Calculated properties

Sr2YBiSe5 (C2/m) by DFT (r2SCAN) → enthalpy of formation -1.79 eV/atom